Ag5F6 (space group No. 12) was studied in HSE06, where its mean density of states in a window of roughly ±0.4 eV centred on E_F equals 0.281 states/eV per atom. AlLa2Si(010) (space group No. 38) (slab thickness = 6.7 Å) was studied in LDA (remark: doubtful: it includes the strain energy of another functional's geometry), where its γ_surf equals 1.3 J m-2. Ti on the Hf site in Pd4HfCa3 (space group No. 123) (1 in every 4 substituted) was studied in PET-OMat-S (machine-learned potential), where its substitution energy equals 0.6 eV. Within r2SCAN+SOC, S on the Se site (site 2 of 3) in V2NiSe6 (space group No. 12) (1 in every 18 substituted) is found to have a mean density of states in a window of roughly ±0.4 eV centred on E_F of 0.300 states/eV per atom. Si on the Sb site in K4Cu2SbBi (space group No. 38) (1 in every 4 substituted) was studied in r2SCAN+rVV10, where its net spin magnetic moment per cell equals 1 μB and its largest local spin magnetic moment μ_spin equals 0.121 μB. Within PET-OMat-S (machine-learned potential), CaPt2Ga2 (space group I4/mmm) (remark: without LO-TO splitting) is found to have a highest optical phonon frequency at Γ of 192 1/cm. Within r2SCAN+SOC, plutonium(110) (space group No. 70) (slab thickness = 10.3 Å) is found to have a workfunction of 3.5 eV. Within LDA, Cs2OsO4 (space group I-42m) is found to have a volume of 25 Å³/atom. Within r²SCAN, LiLuNiGe (space group F-43m) is found to have a ΔE_f of -0.6 eV/atom. Within r²SCAN, Zr5MnSb2 (space group I4/mcm) (remark: doubtful) is found to have a bulk modulus B of 108 GPa. Within r²SCAN, NiSc3C4 (space group No. 71) is found to have a mean density of states in a window of roughly ±0.4 eV centred on E_F of 0.279 states/eV per atom. Rb on the Cs site (9-fold site) in Cs3HSe2O8 phase III (1 in every 6 substituted) was studied in r²SCAN (remark: doubtful: the cell isn't fully relaxed), where its substitution energy equals 0.1 eV. Bi3Ni4Hf4Sb (space group No. 42) was studied in N12 (remark: doubtful: the average over energy may be far from the value at the Fermi level itself, and can even change the other way), where its mean density of states in a window of roughly ±0.4 eV centred on E_F equals 0.609 states/eV per atom. Within r²SCAN, Br substituting for Te (next to 2 Cd and 2 Zn) in Cd3Zn2SeTe4 (space group F222) (1 in 12) is found to have a substitution energy of 0.8 eV. A neutral Au vacancy (site 2 of 3) in Au4Ba3 (space group No. 148) (in the gold-rich limit, using a cell of 28 atoms) was studied in HSE06 (remark: doubtful: it includes the strain energy of another functional's geometry), where its ΔE_f equals 0.7 eV. Within PBEsol, Cu2Ag3(11-20) (space group No. 166) (slab thickness = 11.1 Å) is found to have a workfunction of 4.4 eV.